Computed values

hafnium zirconate (Pc), Co_Hf, polar orthorhombic phase, Hf and Zr in alternate (001) planes, charge +1, spin 1, about C1 symmetry, nucleus: Hf with 7 O at 2.01 to 2.55 Å, 4.09 Å from the atom with the most spin
functional: r²SCAN on HSE06 geometries
remark: a lower, rearranged state exists; the ground state is unsure
Voronoi spin population of the atom: -0.007 electrons

clean anatase TiO₂(101) surface, N atom (bonded to H, N and C; donating an H bond to O) of intact adsorbed benzotriazole, areal coverage of 0.86 per square nanometer
functional: HSE06 ΔSCF on r²SCAN+rVV10 geometries
remark: not checked against measurements
core-level N 1s binding-energy shift (relative to N bonded to H, C and N in gaseous benzotriazole): -0.62 eV